tetragonal calcium tin nitride (Ca4Sn2N) (I41/amd)
functional: DFT (LDA)
DOS within ~0.4 eV of E_F: 0.468 states/eV per atom

monoclinic barium yttrium zirconium oxide (Ba2YZrO6) (C2/m), neutral vacant O site (VO) (5-fold site), 30 atoms/cell
functional: hybrid DFT (HSE06)
DOS within ~0.4 eV of E_F: 0.528 states/eV per atom

Cu4In3Sn (Pmm2)
functional: DFT (r2SCAN)
DOS within ~0.4 eV of E_F: 0.303 states/eV per atom

trigonal Ti-Ni-Al compound TiNiAl2 (P3m1), neutral Ni-on-Al antisite (NiAl) (12-fold site), 36 atoms/cell
functional: hybrid DFT (HSE06)
DOS within ~0.4 eV of E_F: 0.394 states/eV per atom

hexagonal Nb4WC2N3 (P-6m2), Hf incorporated on the W sublattice (HfW), 1-in-4 replacement
functional: r²SCAN+SOC
DOS within ~0.4 eV of E_F: 0.344 states/eV per atom

tetragonal SrRh2SiAs (I4mm), neutral Si-on-Rh antisite (SiRh), 25 atoms/cell
functional: DFT-PBEsol
DOS within ~0.4 eV of E_F: 0.463 states/eV per atom

tetragonal Ni-Au-Cu-Sn compound Ni6AuCu2Sn3 (I4/mmm), neutral Sn-on-Cu antisite (SnCu), 24 atoms/cell
functional: r²SCAN+rVV10
DOS within ~0.4 eV of E_F: 0.485 states/eV per atom

tetragonal Sc-Ag-Ga compound Sc2AgGa (P4/mmm), neutral Ag-on-Ga antisite (AgGa), 32 atoms/cell
functional: DFT (LDA)
DOS within ~0.4 eV of E_F: 0.851 states/eV per atom

rhombohedral Y2PTe (R-3m), As incorporated on the P sublattice (AsP), 25% As doping
functional: r²SCAN-L
DOS within ~0.4 eV of E_F: 0.368 states/eV per atom

trigonal Sr-La-Ir-Ga compound SrLaIr2Ga2 (P-3m1), Pt incorporated on the Ir sublattice (PtIr), 1-in-8 replacement
functional: SCAN+rVV10
DOS within ~0.4 eV of E_F: 0.550 states/eV per atom

cubic Nb-Fe compound NbFe2 (Fd-3m), Cu incorporated on the Fe sublattice (CuFe), 1-in-16 replacement
functional: DFT (r2SCAN)
DOS within ~0.4 eV of E_F: 1.078 states/eV per atom
spin polarisation of the electronic states near the Fermi level: 20.18 %
maximum local spin moment: 2.490 μ_B

trigonal Hf-Ni-Au-Al compound HfNiAuAl (P-3m1), neutral vacant Au site (VAu), 32 atoms/cell
functional: DFT (r2SCAN)
DOS within ~0.4 eV of E_F: 0.439 states/eV per atom

trigonal hafnium silicide (Hf5Si3) (P-31m), La incorporated on the Hf sublattice (LaHf) (15-fold site), 1-in-30 replacement
functional: hybrid DFT (HSE06)
DOS within ~0.4 eV of E_F: 0.367 states/eV per atom

cubic Au (Im-3m), Be substitutional (BeAu), 1-in-32 replacement
functional: DFT-PBEsol
DOS within ~0.4 eV of E_F: 0.286 states/eV per atom

monoclinic La4SbAs2Te (P2/m), Br incorporated on the Te sublattice (BrTe), 1-in-4 replacement
functional: DFT (r2SCAN)
DOS within ~0.4 eV of E_F: 0.343 states/eV per atom

trigonal hafnium titanium carbide (Hf2TiC3) (P-3m1), P incorporated on the C sublattice (PC) (site 3 of 4), 1-in-24 replacement
functional: r²SCAN+SOC
DOS within ~0.4 eV of E_F: 0.141 states/eV per atom